DFT results

Compound; Symmetry; Case; Functional; Change in volume [%]
Y2Ti2O3S3; P-4m2; pressurized to 5 GPa; PBEsol; -4.550
hafnium aluminum carbide Hf3Al3C5; P63/mmc; pressurized to 6 GPa; PBE; -2.764
intermetallic HfZr; P-6m2; pressurized to 3 GPa; PBE; -2.793
bismuth aluminum oxide BiAlO3; R3m; pressurized to 5 GPa; PBEsol; -3.421
hexagonal Laves phase TaCr2; -; pressurized to 10 GPa; PBEsol; -3.498
strontium zirconium titanium oxide Sr2ZrTiO6; I4/m; pressurized to 4 GPa; PBE; -2.424
In2TeS; R-3m; at 1.5 GPa; PBE; -2.940
D022 TiAl3; -; pressurized to 6 GPa; PBEsol; -4.763
Zn3InAlO6; R3m; at 5 GPa; PBEsol; -3.218
intermetallic Nb2W2Mo3; R3m; pressurized to 5 GPa; PBEsol; -2.018
Mg5ZnO6; P31m; at 10 GPa; PBEsol; -12.16
ScNbO4; P-4m2; at 3 GPa; PBEsol; -1.581
IrCo2Ni; P4/mmm; at 4 GPa; PBE; -1.738
praseodymium magnesium tin oxide Pr2MgSnO6; P4/mmm; pressurized to 5 GPa; PBEsol; -2.785
lithium indium oxide LiInO2; P4/mmm; pressurized to 5 GPa; rev-vdW-DF2; -3.358
Tl3Al3P3SbAs2; P31m; pressurized to 4 GPa; PBEsol; -5.601